| Formula | Space group | Case | Functional | Calculated E<sub>gap</sub> [eV] | lab value |
|---|---|---|---|---|---|
| InLaLi<sub>2</sub> | Fm-3m, no. 225 | - | PBEsol | 0.0 | - |
| AlNbC2 | R-3m | - | RPBE | 0.0 | - |
| ordered ZnSe<sub>0.5</sub>Te<sub>0.5</sub> | R3m, no. 160 | -2% uniaxial strain along [0001] | PBE0@PBE | 2.2 | unstrained ZnSe0.5Te0.5 (alloy, F-43m): band gap 2.12 eV |
| Al<sub>5</sub>Co<sub>2</sub>Cu<sub>2</sub>Ni | P4mm, no. 99 | +0.75% biaxial strain in the (001) plane | PBEsol | 0.0 | - |
| HfPb<sub>2</sub>Se<sub>6</sub>Ti | Pmm2, no. 25 | - | r2SCAN | 0.5 | - |
| CuPt-ordered In<sub>0.5</sub>Ga<sub>0.5</sub>P | - | +1.5% biaxial strain in the (0001) plane, other dimensions held | PBEsol | 0.3 | unstrained In0.5Ga0.5P (R3m): band gap 1.8 eV (spontaneously ordered sample, approximate value) |
| CdO<sub>6</sub>TaV | Cm, no. 8 | - | PBEsol | 2.0 | - |
| CaSe | Fm-3m, no. 225 | on the lattice of CaS | GW (G0W0 from PBE) | 3.3 | unstrained CaSe (NaCl structure, Fm-3m): band gap 3.85 eV (2 K, indirect, X-Gamma) |
| ordered Sc<sub>0.25</sub>Al<sub>0.75</sub>N | P3m1, no. 156 | - | GW (G0W0 from PBE) | 4.4 | - |
| ordered PbSe<sub>0.25</sub>Te<sub>0.75</sub> | R-3m, no. 166 | - | PBEsol0 | 1.4 | - |
| TiMoSe4 | Pmma | at 1 GPa | LDA | 0.0 | - |
| Hf2NbGeO8 | C2/m | - | LDA | 0.0 | - |